First-principles data

crystal  symmetry  system  functional  result
IrAl3  P63/mmc  Ta substituting for Ir, 25% Ta  r2SCAN  a 4.283 angstrom; length of lattice vector c 8.006 angstrom; average distance from the dopant site to its 11 nearest neighbors 2.756 angstrom; relative change in mean atomic volume 3.966 %
alpha-PbO2  Pbcn  Be substituting for Pb, 1 in 8  PBEsol  a 4.944 angstrom; lattice parameter b 6.014 angstrom; length of lattice vector c 5.344 angstrom; average distance from the dopant site to its 6 nearest neighbors 2.112 angstrom; relative change in mean atomic volume -3.794 %